Simulation summary

* TeSe2 (space group P1): r2SCAN+rVV10 and r2SCAN Frohlich constant for electrons 0.182, polaron binding energy for electrons 2.7 meV, electron polaron mass 0.18 m_e, ⟨ħω_LO⟩ 15 meV
* ZnO (space group P3m1, No. 156): r2SCAN meta-GGA frequency of the highest phonon mode 563 1/cm, highest LO phonon frequency at Γ 562 1/cm, mean vibrational frequency 319 1/cm, θD (from mean phonon frequency) 611 K, maximum phonon gap width Δω_max 118 1/cm, zero-point vibrational energy 59.2 meV per atom; vs lab value: ZnO (phase not stated): zone-centre LO phonon = 581 cm⁻¹ (single crystal, 2 K, photoluminescence peak spacing); ZnO (wurtzite, P63mc): Debye temperature = 416 K (extrapolated to 0 K)